{"compound": "AlRu3NbTi", "space_group": "Amm2, orthorhombic", "method": "optB88-vdW", "average volume per atom [Å³ per atom]": 14.7}
{"compound": "Sn2Pb2Se2STe", "space_group": "Cm, monoclinic", "system": "+3% biaxial strain in the (001) plane", "method": "HSE", "remark": "doubtful: the cells may differ in a second way, such as a distortion that only some of them made, so their differences needn't come from the stated change", "average nearest-neighbor distance [Å]": 2.888}
{"compound": "Al2NiTi", "space_group": "P4/mmm, tetragonal", "method": "r²SCAN+SOC", "electronic DOS in a window of about ±0.2 eV centered on the Fermi energy [states/eV per atom]": 0.567}
{"compound": "Fe2Pt5Pd", "space_group": "I4/mmm, tetragonal", "method": "r²SCAN+rVV10", "remark": "not the ground state", "electronic DOS in a window of about ±0.2 eV centered on the Fermi energy [states/eV per atom]": 0.695, "spin polarization near the Fermi level [%]": -29.97, "maximum site-projected spin moment [μB]": 3.559}
{"compound": "Ge4SSe2Te", "space_group": "P4/mmm, tetragonal", "method": "GGA-PBEsol", "ΔHf [eV/atom]": -0.17}
{"compound": "TlKH2Br4", "space_group": "I422, tetragonal", "method": "PET-MAD-S 1.6 (machine-learned potential)", "ΔHf [eV/atom]": -0.98}
{"compound": "Nb2Pt", "space_group": "I4/mcm", "system": "+1.6% biaxial strain in the (001) plane, other dimensions held", "method": "PET-MAD-S 1.6 (machine-learned potential)", "remark": "without LO-TO splitting", "ω_max(Γ) [cm^-1]": 253}
{"compound": "V2GaAlO8", "space_group": "C2/m, monoclinic", "method": "GGA-PBEsol", "average volume per atom [Å³ per atom]": 11.1}
{"compound": "SrSnH6", "space_group": "Fm-3m", "method": "r²SCAN", "ΔHf [eV/atom]": 0.05}
{"compound": "Ir3Cd", "space_group": "Imm2, orthorhombic", "method": "GGA-PBEsol", "calculated bandgap energy [eV]": 0.00}
{"compound": "InTl2Cs3O6", "space_group": "C2/m, monoclinic", "method": "r²SCAN+D4", "remark": "doubtful", "hole conductivity effective mass (directional harmonic mean) [m_0]": 1.713}
{"compound": "Al2In2AsSb3", "space_group": "P3m1, trigonal", "method": "PET-OMAD-S (machine-learned potential)", "C44 [GPa]": 19.95, "VRH Poisson's ratio": 0.291, "hardness (Vickers, empirical estimate) [GPa]": 3.526, "longitudinal sound velocity vl (polycrystalline) [km s⁻¹]": 3.985, "vt (polycrystal) [km s⁻¹]": 2.164, "θD^el [K]": 231.0}